formula; space group; method; result
TaNb14Zn; P4/mmm; DFT-r2SCAN; DOS at the Fermi level 1.11 per eV per atom
EuScAs; I4/mmm; DFT-r2SCAN; "unscreened intraband plasma energy 1.92 eV; minimum Drude plasma frequency over polarization directions 1.45 eV; lowest plasmon energy 13.98 eV; αs (opaque sample) 64 %; visible transmittance T_vis at a film thickness of 10 nm 48 %; hyperbolic bandwidth 0.00 eV"